Simulation summary

formula  space group  case  method  calculated band gap [eV]
Ni<sub>5</sub>Cu<sub>3</sub>In<sub>4</sub>  P3m1  pressurized to 12 GPa  TM  0.00